Calculated properties

Formula  Symmetry  Functional  Remark  Result
Cd2Rb2Si2O7  P-31m  HSE  -  calculated Eg^dir 4.69 eV; calculated band gap with SOC 4.25 eV
ReK2Rb2CsO6  C2/m  HSE  -  calculated Eg^dir 3.73 eV; calculated band gap with SOC 3.60 eV; calculated smallest same-k valence-to-conduction gap with SOC 3.68 eV
NaZn(SO4)F  C2/c  GW (G0W0 from r2SCAN)  -  calculated Eg^dir 8.45 eV; VBM quasiparticle weight Z 0.81; quasiparticle weight at the conduction band minimum 0.87; calculated band gap with SOC 8.26 eV; calculated smallest same-k valence-to-conduction gap with SOC 8.45 eV
C2H5Cl5GaP5  P21/c  r2SCAN+rVV10  -  calculated Eg^dir 3.44 eV
C8H21Cl2NOPdS2  P-1  HSE  -  calculated Eg^dir 3.98 eV; calculated band gap with SOC 3.97 eV
alpha-ZrBa2F8  -  HSE  -  calculated Eg^dir 8.47 eV; calculated band gap with SOC 8.46 eV
CrScLi4O6  C2  r2SCAN+U  -  calculated Eg^dir 0.82 eV
Pb8Y6OF32  R-3  r²SCAN  -  calculated Eg^dir 4.74 eV; calculated band gap with SOC 4.14 eV
SnSc2Tl2Se6  C2/m  HSE  -  calculated Eg^dir 0.99 eV; calculated band gap with SOC 0.55 eV; calculated smallest same-k valence-to-conduction gap with SOC 0.93 eV
CuPrSrTe3  Cmcm  HSE  4f levels left out  calculated Eg^dir 1.45 eV; calculated band gap with SOC 0.92 eV; calculated smallest same-k valence-to-conduction gap with SOC 1.29 eV
Ca10(PO4)6S  P-3  HSE  -  calculated Eg^dir 5.20 eV; calculated band gap with SOC 5.18 eV
Mg(NO3)2·6H2O  P21/c  HSE  -  calculated Eg^dir 5.74 eV; calculated band gap with SOC 5.69 eV
Li3Ni(BO3)2  P-1  HSE  -  calculated Eg^dir 3.03 eV
Zn2Rb3CsH8  P-3m1  HSE  -  calculated Eg^dir 3.99 eV; calculated band gap with SOC 3.98 eV
RuCoSr4O8  Cmmm  HSE  -  calculated Eg^dir 2.66 eV
V2ZnCaO6  P-1  HSE  -  calculated Eg^dir 2.53 eV
CoZn2F6  C2/c  HSE  -  calculated Eg^dir 4.51 eV
CrCdRbBr6  P312  HSE  -  calculated Eg^dir 3.26 eV
C13H12ClCuN9S  Cmc2_1  HSE  -  calculated Eg^dir 3.10 eV
HgLiRbF6  P312  HSE  -  calculated Eg^dir 3.14 eV; calculated band gap with SOC 2.39 eV
Li2Ti2CoIrGe2  P-4m2  HSE  -  calculated Eg^dir 2.04 eV; calculated band gap with SOC 1.59 eV; calculated smallest same-k valence-to-conduction gap with SOC 2.00 eV
TlKB2Cl8  R-3  HSE  -  calculated Eg^dir 6.62 eV; calculated band gap with SOC 5.94 eV; calculated smallest same-k valence-to-conduction gap with SOC 6.07 eV
LiRb2Sb  Cmcm  r2SCAN+rVV10  -  calculated Eg^dir 1.37 eV; calculated band gap with SOC 1.17 eV
Cs2ZnZr2F12·6H2O  P2_1/c  HSE  -  calculated Eg^dir 7.68 eV; calculated band gap with SOC 7.67 eV